Formula & System & Functional & Remark & Rotational and vibrational kinetic energy of the SiF2 ejected from the front (as it comes clear) [eV] \\
\hline
(100)-oriented silicon with 13.5 × 10¹⁴ fluorine atoms/cm² added to its bare p(2×2) asymmetric-dimer surface & one impact of a neutral 35 eV Ar atom, incident at 0° to the surface normal, trajectory 0.72 Å from F (height 1.0 Å above the top) and 1.81 Å from Si (depth 0.2 Å below the top), 0 K slab & r2SCAN molecular dynamics & not checked against measurements; one trajectory, not a mean & 0.41 \\